Computed values

crystal  symmetry  system  functional  result
IrPdCuAl  No. 216  +1% uniaxial strain along [110]  WC  electronic DOS in a window of about ±0.2 eV centered on the Fermi energy 0.378 states/eV per atom; average electron speed at the Fermi level 5.375 10⁵ m/s
Hf₂Zr₃Ga  No. 123  -  DFT (r2SCAN)  out-of-plane (c-axis) ρλ product 18.01 10⁻¹⁶ Ω m²